Hf3Cu2Zn3 (P-62m), neutral Xe interstitial, 24-atom cell, from the pure elements | MACE-MPA-0 (machine-learned potential) (remark: doubtful: it relaxed to a cell whose proportions differ from the given one's by over 8%) | defect formation energy: 0.1 eV
Zr2N2Te (P-3m1) | BEEF-vdW | DOS near EF (about ±0.4 eV): 0.123 states/eV per atom
Na2LiScCl6 (R3), Va_Cl^{×} (site 1 of 2), 40 atoms/cell | PBEsol | total spin moment ms of the cell: 1 Bohr magnetons | highest spin moment of any atom: 0.265 Bohr magnetons
ZrSi2O6 (C2/c) | LDA | calculated max. energy gap near EF: 4.812 eV | calculated gap between the highest occupied and lowest unoccupied levels: 4.812 eV
NbMo2Al8 (C2/m) | PBEsol | DOS near EF (about ±0.4 eV): 0.386 states/eV per atom | Hill shear modulus: 96.84 GPa | aggregate Young's modulus Y (VRH): 237.1 GPa | Hill-averaged Poisson ratio: 0.224 | polycrystalline longitudinal sound velocity: 7.391 km/s | S-wave velocity of the polycrystalline material: 4.406 km/s
Ba2Pt4NiGe3 (P-4m2), Va_Ge^{×} (5-fold site), relative to the pure elements, supercell of 30 atoms | MACE-MPA-0 (machine-learned potential) | defect formation energy: 1.4 eV
ordered GaP0.75Sb0.25 (I-42m), Va_P^{×} (site 1 of 2), relative to the pure elements, supercell of 32 atoms | HSE06 (remark: doubtful: it includes the strain energy of another functional's geometry) | defect formation energy: 3.5 eV
Zr4MgTi11Ru8 (I4mm) | OFR2 | DOS near EF (about ±0.4 eV): 0.742 states/eV per atom